Simulation summary

gas-phase dissociation SiMe3Br → SiMe3 + Br | PBE0-D3(BJ)//ωB97X-D3(BJ) (remark: not checked against measurements) | bond strength (BDE, 0 K) 4.25 eV
the gas-phase dissociation isoprene → CH2CHC(CH2)2 + H, parent molecule: 2-methyl-1,3-butadiene | CCSD(T)//ωB97X-D3(BJ) (remark: not checked against measurements) | bond strength (BDE, 0 K) 3.86 eV
vapor-phase AsO(OH) splitting into neutral AsO and OH fragments | B2GP-PLYP-D3(BJ)//ωB97X-D3(BJ) (remark: not checked against measurements) | bond strength (BDE, 0 K) 3.88 eV
the gas-phase dissociation AlH2(nPr) → AlH(nPr) + H | CCSD(T)//ωB97X-D3(BJ) (remark: not checked against measurements) | bond strength (BDE, 0 K) 3.60 eV
gas-phase dissociation YCl2(OEt) → YCl2 + OEt | CCSD(T)//ωB97X-D3(BJ) (remark: not checked against measurements; a structure keeps a stray imaginary mode) | bond strength (BDE, 0 K) 5.16 eV
vapor-phase P(SH)2 splitting into neutral P(SH) and SH fragments | B2GP-PLYP-D3(BJ)//ωB97X-D3(BJ) (remark: not checked against measurements; a ground state's spin is unsure) | bond strength (BDE, 0 K) 2.70 eV
vapor-phase Re(OH)2 splitting into neutral Re(OH) and OH fragments | ωB97M-V//ωB97X-D3(BJ) (remark: not checked against measurements; a ground state's spin is unsure) | bond strength (BDE, 0 K) 4.57 eV
gas-phase dissociation WF6(SMe2) → WF5(SMe2) + F | B2GP-PLYP-D3(BJ)//ωB97X-D3(BJ) (remark: not checked against measurements) | bond strength (BDE, 0 K) 3.87 eV